formula & symmetry & method & result \\
\hline
Sr$_4$GdBiO$_8$ & P2/m & r2SCAN & AFM–PM transition temperature T$_N$ 3.4 K; T$_{MF}$ 8.4 K; paramagnetic Curie temperature θ$_p$ -8.4 K; spin-wave bandwidth 0.62 meV; highest magnon speed 0.31 km s⁻¹; minimum spin-wave velocity 0.14 km s⁻¹ \\
tetragonal MnFeAs & P4/nmm & r2SCAN & absorption cross section per unit volume of a small sphere in water from 400 to 700 nm 16 μm²/μm³; absorption cross section per unit volume of a small sphere in water from 700 to 1350 nm 4.3 μm²/μm³ \\
Sr$_2$Rh$_3$AuSn$_4$ & P$\bar{4}$m2 & r2SCAN & width of the photon-energy range with hyperbolic dispersion 0.00 eV; mean imaginary part of the interband dielectric function from 800 to 2500 nm 36 \\
Cs2Tl2MgBr6 & C2/m & r2SCAN + SOC & magnitude of the valence-band spin splitting 0.00 meV; α (VB spin splitting) 0.00 eV Å; CB spin splitting 0.00 meV; linear spin-splitting coefficient of the conduction band 0.00 eV Å \\